At the r²SCAN level, As2 Au1 Ca2 (C2/m) shows a mean Bader charge (Ca) of 1.44 e, a mean Bader charge (Au) of -0.77 e and a mean Bader charge (As) of -1.05 e.